{"formula": "CaYCu2Ga4", "sg": "Amm2, no. 38", "xc": "PET-OMat-S (machine-learned potential)", "compression modulus [GPa]": 67}
{"formula": "Ca2Au3Si", "sg": "R-3m", "xc": "PET-MAD-S 1.6 (machine-learned potential)", "compression modulus [GPa]": 76}
{"formula": "MgSc2C", "sg": "R-3m, no. 166", "xc": "PBEsol", "compression modulus [GPa]": 66}
{"formula": "ZrTi2AgIn2", "sg": "I4/mmm, no. 139", "xc": "PET-OMat-S (machine-learned potential)", "compression modulus [GPa]": 95}
{"formula": "Ba2Sb2O5", "sg": "P21/c", "xc": "MACE-MPA-0+D3(BJ) (machine-learned potential)", "compression modulus [GPa]": 63}
{"formula": "BaCoCu2O4", "sg": "P4/mmm, no. 123", "xc": "PBEsol", "compression modulus [GPa]": 81}
{"formula": "As4O7", "sg": "P-1, no. 2", "xc": "HSE06", "compression modulus [GPa]": 24}
{"formula": "ZnPt2Si2", "sg": "C2/m", "xc": "PET-OMAD-S (machine-learned potential)", "compression modulus [GPa]": 154}
{"formula": "CaTaVO6", "sg": "Cm, no. 8", "xc": "PBEsol", "compression modulus [GPa]": 24}
{"formula": "La2CuAl3", "sg": "Cm, no. 8", "xc": "HSE06", "compression modulus [GPa]": 60}
{"formula": "Li5InO4", "sg": "P2/m, no. 10", "xc": "PBEsol", "compression modulus [GPa]": 101}
{"formula": "ZrVSn", "sg": "I4/mmm, no. 139", "xc": "PET-MAD-S 1.6 (machine-learned potential)", "compression modulus [GPa]": 117}
{"formula": "Ti2Ta3VC4", "sg": "C2, no. 5", "xc": "PBEsol", "remark": "doubtful: it relaxed to a cell whose proportions differ from the given one's by over 8%", "compression modulus [GPa]": 223}
{"formula": "HfTiB4", "sg": "Immm, no. 71", "xc": "PBEsol", "compression modulus [GPa]": 261}
{"formula": "Ni3In2Sn", "sg": "P6/mmm, no. 191", "xc": "HSE06", "compression modulus [GPa]": 119}
{"formula": "InGaSe2I2", "sg": "Cm, no. 8", "xc": "HSE06+D3(BJ)", "compression modulus [GPa]": 19}